CsRbAg2Te2 (P-3m1), on the lattice of CsKAg2Te2 by r2SCAN+D3(BJ) => calculated lowest direct bandgap 1.078 eV